DFT results

Q: What does HISS give for Cl on S's site with added H near the interface of amorphous HfO2 on monolayer MoS2 (distance to interface 1 = 1.3 Å, in 1L-MoS₂) (remark: one site in one model; shallow levels aren't counted)?
A: The lowest-energy charge state when the Fermi level lies at the monolayer MoS₂ valence-band edge is 2 e and the stable charge state with the Fermi level at the conduction band minimum of monolayer MoS₂ is 0.00 e.